Simulation summary

Ho2NiB4O10 (P21/c) was studied in r2SCAN+U shifted to the HSE06 gap, where its refractive index extrapolated to infinite wavelength equals 1.82, its ε_inf equals 3.31, its refractive index at 589 nm equals 1.84, its long-wavelength birefringence equals 0.035, its double refraction for 589 nm light equals 0.038 and its Abbe no. equals 70.
Al₃O₄F (Cc) was studied in r2SCAN shifted to the HSE06 gap, where its refractive index extrapolated to infinite wavelength equals 1.65, its ε_inf equals 2.71, its refractive index at 589 nm equals 1.66, its long-wavelength birefringence equals 0.019, its double refraction for 589 nm light equals 0.019 and its Abbe no. equals 95.
intermetallic CsAu (Cmcm) was studied in r2SCAN shifted to the HSE06 gap, where its refractive index extrapolated to infinite wavelength equals 2.95, its ε_inf equals 8.69, its refractive index at 589 nm equals 2.96, its long-wavelength birefringence equals 0.977, its double refraction for 589 nm light equals 1.284 and its energy at which direct absorption first reaches 1 per micrometre equals 0.51 eV.
Within r2SCAN shifted to the HSE06 gap, intermetallic Cs₂KGa₉ (I-4m2) is found to have a refractive index extrapolated to infinite wavelength of 5.00, an ε_inf of 25.0, a refractive index at 589 nm of 5.01, a long-wavelength birefringence of 0.772, a double refraction for 589 nm light of 1.345 and an energy at which direct absorption first reaches 1 per micrometre of 0.77 eV.
C7H10CoN2O11 (P-1) was studied in r2SCAN+U+rVV10 shifted to the HSE06 gap, where its refractive index extrapolated to infinite wavelength equals 1.87, its ε_inf equals 3.49, its refractive index at 589 nm equals 2.04, its long-wavelength birefringence equals 0.584, its double refraction for 589 nm light equals 0.883 and its energy at which direct absorption first reaches 1 per micrometre equals 2.48 eV.
Within r2SCAN+rVV10 shifted to the HSE06 gap, the sodium uranium sulfide NaUS₃ (P2₁/m) is found to have a refractive index extrapolated to infinite wavelength of 2.36, an ε_inf of 5.57, a refractive index at 589 nm of 2.59, a long-wavelength birefringence of 0.328, a double refraction for 589 nm light of 0.434 and an energy at which direct absorption first reaches 1 per micrometre of 2.53 eV.
Within r2SCAN+U shifted to the HSE06 gap, BaMnMo2O8 (R-3) is found to have a refractive index extrapolated to infinite wavelength of 2.04, an ε_inf of 4.14, a refractive index at 589 nm of 2.09, a long-wavelength birefringence of 0.058, a double refraction for 589 nm light of 0.068 and an Abbe no. of 24.
Within r2SCAN shifted to the HSE06 gap, the lanthanum fluoride LaF₃ (Pnma) is found to have a refractive index extrapolated to infinite wavelength of 1.57, an ε_inf of 2.46, a refractive index at 589 nm of 1.58, a long-wavelength birefringence of 0.023, a double refraction for 589 nm light of 0.024 and an Abbe no. of 100. In the lab, LaF3 (P-3c1) shows a refractive index of 1.602 (at 546 nm).
LiInS2 (Pna21) was studied in r2SCAN shifted to the HSE06 gap, where its refractive index extrapolated to infinite wavelength equals 2.16, its ε_inf equals 4.65, its refractive index at 589 nm equals 2.26, its long-wavelength birefringence equals 0.013, its double refraction for 589 nm light equals 0.017 and its Abbe no. equals 16. As measured, it has a refractive index of 2.0577 (at 10600 nm, middle principal value).
the sodium lithium osmium oxide Na₄LiOsO₆ (C2/m) was studied in r2SCAN shifted to the HSE06 gap, where its refractive index extrapolated to infinite wavelength equals 2.30, its ε_inf equals 5.29, its refractive index at 589 nm equals 1.75, its long-wavelength birefringence equals 0.256, its double refraction for 589 nm light equals 1.267 and its energy at which direct absorption first reaches 1 per micrometre equals 1.63 eV.
PbSb₂Te₄ (R-3m) was studied in r2SCAN+rVV10 shifted to the HSE06 gap, where its refractive index extrapolated to infinite wavelength equals 5.63, its ε_inf equals 31.7, its refractive index at 589 nm equals 5.86, its long-wavelength birefringence equals 0.252, its double refraction for 589 nm light equals 2.046 and its energy at which direct absorption first reaches 1 per micrometre equals 0.84 eV.
AgAsSe2 (R-3m) was studied in r2SCAN shifted to the HSE06 gap, where its refractive index extrapolated to infinite wavelength equals 5.12, its ε_inf equals 26.2, its refractive index at 589 nm equals 6.54, its long-wavelength birefringence equals 0.741, its double refraction for 589 nm light equals 0.099 and its energy at which direct absorption first reaches 1 per micrometre equals 1.23 eV.
Within r2SCAN+U shifted to the HSE06 gap, La₃Fe₄CmO₁₂ (Pm) is found to have a refractive index extrapolated to infinite wavelength of 2.25, an ε_inf of 5.07, a refractive index at 589 nm of 2.34, a long-wavelength birefringence of 0.026, a double refraction for 589 nm light of 0.028 and an Abbe no. of 19.
Within r2SCAN+U shifted to the HSE06 gap, perovskite TiLaO₃ (Pnma) is found to have a refractive index extrapolated to infinite wavelength of 2.32, an ε_inf of 5.39, a refractive index at 589 nm of 2.70, a long-wavelength birefringence of 0.099, a double refraction for 589 nm light of 0.427 and an energy at which direct absorption first reaches 1 per micrometre of 2.06 eV.
Within r2SCAN+rVV10 shifted to the HSE06 gap, C₈H₇CoN₃O₂S₂ (P-1) is found to have a refractive index extrapolated to infinite wavelength of 1.80, an ε_inf of 3.23, a refractive index at 589 nm of 1.84, a long-wavelength birefringence of 0.331, a double refraction for 589 nm light of 0.361 and an Abbe no. of 26.
Within r2SCAN+U+rVV10 shifted to the HSE06 gap, the potassium cobalt chloride K₂CoCl₄ (P2₁/m) is found to have a refractive index extrapolated to infinite wavelength of 1.63, an ε_inf of 2.64, a refractive index at 589 nm of 1.65, a long-wavelength birefringence of 0.012, a double refraction for 589 nm light of 0.012 and an Abbe no. of 42.
Within r2SCAN shifted to the HSE06 gap, AlOF (P2₁/c) is found to have a refractive index extrapolated to infinite wavelength of 1.51, an ε_inf of 2.29, a refractive index at 589 nm of 1.52, a long-wavelength birefringence of 0.019, a double refraction for 589 nm light of 0.020 and an Abbe no. of 93.
Within r2SCAN+rVV10 shifted to the HSE06 gap, PaP₂S₆ (P4₂/m) is found to have a refractive index extrapolated to infinite wavelength of 2.24, an ε_inf of 5.00, a refractive index at 589 nm of 2.36, a long-wavelength birefringence of 0.159, a double refraction for 589 nm light of 0.148 and an energy at which direct absorption first reaches 1 per micrometre of 2.34 eV.
Tl2PaI4Br2 (C2/m) was studied in r2SCAN+rVV10 shifted to the HSE06 gap, where its refractive index extrapolated to infinite wavelength equals 2.04, its ε_inf equals 4.15, its refractive index at 589 nm equals 2.10, its long-wavelength birefringence equals 0.056, its double refraction for 589 nm light equals 0.064 and its Abbe no. equals 24.
Within r2SCAN shifted to the HSE06 gap, RbAgH₂F₄ (I222) is found to have a refractive index extrapolated to infinite wavelength of 1.46, an ε_inf of 2.14, a refractive index at 589 nm of 1.47, a long-wavelength birefringence of 0.024, a double refraction for 589 nm light of 0.024 and an Abbe no. of 77.
RbPb2CeBr8 (P2/m) was studied in r2SCAN+U shifted to the HSE06 gap, where its refractive index extrapolated to infinite wavelength equals 1.83, its ε_inf equals 3.34, its refractive index at 589 nm equals 1.87, its long-wavelength birefringence equals 0.056, its double refraction for 589 nm light equals 0.061 and its Abbe no. equals 28.
Within r2SCAN+rVV10 shifted to the HSE06 gap, C₂₆H₃₆Al₂Cl₆N₂ (P-1) is found to have a refractive index extrapolated to infinite wavelength of 1.74, an ε_inf of 3.02, a refractive index at 589 nm of 1.58, a long-wavelength birefringence of 0.155, a double refraction for 589 nm light of 0.425 and an energy at which direct absorption first reaches 1 per micrometre of 1.93 eV.
C16H10ClCuN5O (P-1) was studied in r2SCAN+rVV10 shifted to the HSE06 gap, where its refractive index extrapolated to infinite wavelength equals 2.02, its ε_inf equals 4.10, its refractive index at 589 nm equals 2.20, its long-wavelength birefringence equals 0.669, its double refraction for 589 nm light equals 0.927 and its energy at which direct absorption first reaches 1 per micrometre equals 2.56 eV.
Within r2SCAN+rVV10 shifted to the HSE06 gap, In₂PbI₂Br₂ (C2/m) is found to have a refractive index extrapolated to infinite wavelength of 2.52, an ε_inf of 6.34, a refractive index at 589 nm of 2.90, a long-wavelength birefringence of 0.280, a double refraction for 589 nm light of 0.489 and an energy at which direct absorption first reaches 1 per micrometre of 2.10 eV.